DFT results

When Ag3In (P63/mmc) is calculated with HSEsol+SOC, the calculated band gap is 0.00 eV.